{"formula": "radium iridium fluoride RaIrF6", "sg": "R-3", "xc": "DFT (r2SCAN)", "theoretical band gap in the presence of spin-orbit coupling [eV]": 0.80}